Ti at the Σ13 (510)[001] symmetric tilt grain boundary in fcc Cu, one solute atom per 0.98 nm²
functional: r²SCAN
remark: not checked against measurements
surface segregation energy from a substitutional site in bulk Cu, solute at its most stable site on either fracture surface (negative if bound): -0.24 eV

Si segregant at the Ti-terminated Cu(111)/TiN(111) coincidence interface, one solute atom per 0.66 nm², matched at 4:3 surface cells, rotated by 30°, TiN strained by -2.4% and -2.4%
functional: r²SCAN
remark: not checked against measurements; an idealized interface, with no sites tried inside the TiN; the conductor would break within itself first
solute free-surface segregation energy, Cu fracture surface vs bulk Cu substitutional site (negative if favourable): -0.44 eV

Ru at the coincidence interface of Cu(111) with cubic (3C) SiC(111) terminated by Si, one solute atom per 0.72 nm², matched at 13:9 surface cells, rotated by 13.9°, SiC strained by -1.4% and -1.4%
functional: r²SCAN
remark: not checked against measurements; an idealized interface, with no sites tried inside the SiC; the conductor would break within itself first
solute free-surface segregation energy, Cu fracture surface vs bulk Cu substitutional site (negative if favourable): 0.13 eV

Ti at the coincidence interface of Cu(111) with β-Si3N4(0001), one solute atom per 0.50 nm², matched at 9:1 surface cells, rotated by 0°, Si3N4 strained by -0.3% and -0.3%
functional: r²SCAN
remark: not checked against measurements; an idealized interface, with no sites tried inside the Si3N4; the conductor would break within itself first; the fracture surfaces are metastable
solute free-surface segregation energy, Cu fracture surface vs bulk Cu substitutional site (negative if favourable): 0.00 eV

magnesium segregated at the Cu(111)∥Ru(0001) coincidence interface, one solute atom per 0.72 nm², matched at 13:12 surface cells, rotated by 16.1°, Ru strained by -2.7% and -2.7%
functional: r²SCAN
remark: not checked against measurements; an idealized interface, with no sites tried inside the Ru; the conductor would break within itself first
solute free-surface segregation energy, Cu fracture surface vs bulk Cu substitutional site (negative if favourable): -0.59 eV

Au at the coincidence interface of Cu(111) with bcc Ta(110), one solute atom per 0.78 nm², matched at 14:10 surface cells, rotated by 10.2°, Ta strained by 3.1% and -2.7%
functional: r²SCAN
remark: not checked against measurements; an idealized interface, with no sites tried inside the Ta; the conductor would break within itself first
surface segregation energy of the solute at the Ta fracture surface relative to a substitutional site in bulk Cu (negative = favorable): -1.09 eV

tin at the coincidence-lattice interface of copper (111) with the nitrogen-terminated (0001) face of WC-type TaN, one solute atom per 0.66 nm², matched at 4:3 surface cells, rotated by 30°, TaN strained by -0.6% and -0.6%
functional: r²SCAN
remark: not checked against measurements; an idealized interface, with no sites tried inside the TaN; may not be fully relaxed; the fracture surfaces are metastable
solute free-surface segregation energy, Cu fracture surface vs bulk Cu substitutional site (negative if favourable): -1.50 eV